Computed values

With r²SCAN, we obtain for NaIF4 (I4/mcm, no. 140) a cell volume per atom of 16 Å³ per atom.